DFT results

crystal, space group, method, shear modulus [GPa], Young's modulus [GPa]
DyNi₂Ga, Pna2₁, r2SCAN meta-GGA, 42, 114
La₅AlSi₂O₁₃, P2₁/m, r2SCAN meta-GGA, 56, 147
Sn4As3, R-3m, r2SCAN+rVV10, 37, 91
Sc₄O₄SeS₂, Pc, r2SCAN meta-GGA, 47, 124
Nb₃Pd, Cmmm, DFT (PBEsol), 64, 173
CaCu₄As₂, R3̄m, r2SCAN+rVV10, 24, 67
BiZrO₄, P1̄, r2SCAN meta-GGA, 43, 114
PrNiZn, P6̄2m, r2SCAN meta-GGA, 29, 77
Sr₂Cu₂ZrSe₅, C2/m, r2SCAN+rVV10, 30, 76
A15 Nb₃Te, -, r2SCAN meta-GGA, 93, 237
Sc2Mo3O12, Pbcn, r2SCAN meta-GGA, 24, 57
W₅N₆, P6₃/mcm, r2SCAN meta-GGA, 198, 496